| crystal | symmetry | system | theory | atomic volume [Å^3/atom] |
|---|---|---|---|---|
| TaPt2SSe5 | P3m1 | +1.6% biaxial strain in the (0001) plane | rVV10 | 22.4 |